Computed values

formula; method; remark; E_step − E_terrace (adatom at the lower step edge) [eV]
isolated Rh adatom at a close-packed step edge of Cu(100); PBEsol; the adatom is metastable, as it's lower once it enters or rearranges the surface; -0.606
isolated Sb adatom at a close-packed step edge of Mo(110); PBEsol; -; -0.523